Simulation summary

[HISS] interstitial-type O defect near the interface of a monoclinic HfO2(001) layer on non-crystalline SiO2, 0.1 Å into the monoclinic HfO2 from interface 1, bonded to 1 O at charge +2, bonded to 2 Si at charge -2, Fermi level at the VBM of monoclinic HfO2, against O2 molecules (remark: one site in one model; includes a wider rearrangement of the stack; not converged with the cell's size; its depth differs with its charge; not checked against measurements): defect formation energy in charge state -2 = 6.36 eV
[RPBE//r2SCAN+rVV10] SiO2(101) (α-cristobalite, 4.9 single silanols/nm²), reaction O-InEt2* + H2O → O-InEt(OH)* + C2H6 (co-reactant's ligand exchange; following O-H* + InEt3 → O-InEt2* + C2H6; the grafted In is bonded to one O and one OH of the surface), 1.63 nm² cell (remark: not checked against measurements): energy of reaction ΔEr (reactants and products both separated) = -0.65 eV, final-state energy with the by-product desorbed, referenced to the isolated reactants (best site found) = -1.15 eV, ΔE (separated reactants → adsorbed products, before desorption) = -0.58 eV, desorption energy of the gaseous byproduct = -0.07 eV
[r²SCAN] wurtzite AlN doped with 25% Dy on the cation sites, stress-free, one quasi-random Al36Dy12N48 cell, uniform polarization reversal through the layered hexagonal structure (remark: not checked against measurements): polarization switching barrier = 258.4 meV per formula unit, E_reversed − E_initial (dopants fixed in place) = 10.7 meV per formula unit, spontaneous polarization Ps (half the switched charge along c) = 113.7 μC/cm2
[r2SCAN+rVV10] rearranged model of F-containing a-Al2O3 with HF adsorbed at an areal density of 7.2 nm⁻², 1.11 nm² cell (remark: a rebuilt layer, which a real surface needn't reach; from a provisional projection; one patch of a glass that a learned potential made): average ICOHP of the F-Al bonds for added F coordinated to 2 Al = -4.96 eV, ICOBI_avg (F–Al) for added F with 2 F–Al bonds = 0.36
[rev-vdW-DF2] CH3CHCH(a) → CH2CHCH(a) + H(a) on the Rh(100) facet (remark: this method missed its lab check): activation energy from the adsorbed reactant = 0.28 eV
[PBEsol ΔSCF on r2SCAN+rVV10 geometries] amorphous InGaZnO4 with 6.9 OH per nm², surface O atom (bonded to 2 Ga, and to Sn of the adsorbate; 1.6 Å below the adsorbate-free surface's top heavy atom) beside the adsorbed product of the step O-SnBr3* + H2O → O-SnBr2(OH)* + HBr (earlier: SnBr4 binds at O-H and loses Br as HBr), coverage 0.86 per nm² (remark: its lab check passed, but had no case like this; one small patch, and a learned potential made the glass; the surface is metastable, as it has a lower form; the product may have lower forms): O 1s BE (vs. E_vac of the adsorbate-free surface, one-point calibration to experiment) = 535.65 eV, O 1s binding energy shift relative to the substrate peak = 1.01 eV
[LAK on r2SCAN geometries] amorphous In-Ga oxide (In:Ga = 1:5), O atom (bonded to 3 Ga at 1.84 to 2.03 Å) (the lower in coupling of 2 such), defect-free, quenched sample 3 (remark: such values missed their lab check; a learned potential made the glass): nuclear quadrupole coupling constant C_Q of ¹⁷O = 4.35 MHz
[PBEsol ΔSCF on r2SCAN+rVV10 geometries] bare AlN (10-10) substrate, C atom (in C2H5; bonded to 2 H and C, and to Al of the surface) of reacted GaEt3 (split into C4H10Ga (on Al and N) and C2H5 (on Al)), coverage 1.08 per nm² (remark: not checked against measurements; other products may be lower): core-level binding-energy shift of C 1s with respect to C bonded to 2 H, C and Ga in GaEt3 vapor = -1.73 eV
[HSE06] gallium(III) nitride (GaN), Fe on the Ga site complexed with Li on the Ga site, charge +1, spin 3, about Cs symmetry (remark: may be spin-contaminated): combined contribution of all iron atoms to the net spin magnetisation = 3.78 electrons, combined contribution of all gallium atoms to the net spin magnetisation = 0.09 electrons, combined contribution of all lithium atoms to the net spin magnetisation = 0.07 electrons, combined contribution of all nitrogen atoms to the net spin magnetisation = 2.07 electrons
[ωB97M-V with measured sublimation enthalpies and rev-vdW-DF2's formation energy of the solid] TiI4/SiHCl3 process 5 TiI4 (gas) + 32 SiHCl3 (gas) -> Ti5Si3 (solid) + 9 SiCl4 (gas) + 20 SiCl3I (gas) + 16 H2 (gas) (remark: this method missed its lab check): ΔH_298K for the reaction = -2.05 eV
[r²SCAN] amorphous In-Ga-Zn oxide (In:Ga:Zn = 2:3:1), In atom (bonded to 5 O and 1 H; to 5 O without the defect; 1.96 Å from the defect) at interstitial H (charge -1; as H on metal; nearest metals In at 1.9 Å, In at 2.0 Å, Ga at 2.7 Å, In at 3.1 Å and Zn at 3.2 Å) (remark: not checked against measurements; a learned potential made the glass; usually not the lowest form at this charge; includes a lasting rearrangement of the glass; without the cell's charged background, about 0.2 eV higher per unit of positive charge; with the core hole its sign may differ): initial-state In 1s core-level shift (CLS) from the mean In binding energy in the defect-free film = 0.03 eV, initial-state ΔBE(In 1s) vs. the same atom without the defect = 0.07 eV
[DD-r2SCAN] baddeleyite (zirconium dioxide), Tc on the Zr site, net spin 2 μB at charge +1 and 3 μB at charge 0 (remark: the host also self-traps holes; such values missed their lab check): emission FWHM at 0 K for hole capture in charge state 0 = 0.46 eV